1. Ni5Zn2Al (I4/mmm), (101) surface, ending in half a plane of Ni over Ni and Zn: r²SCAN specific surface energy 2.3 J m⁻²
2. W2N (10-11) surface (No. 194), terminated by N over W: r²SCAN specific surface energy 3.3 J m⁻²
3. SbOF3 (001) surface (No. 2), terminated by F over F and SbF: r2SCAN+rVV10 specific surface energy 0.3 J m⁻²
4. BaSc2Bi2S (P4/mmm), (100) surface, ending in half a plane of ScBi2 over BaScS: r2SCAN+rVV10 specific surface energy 0.8 J m⁻²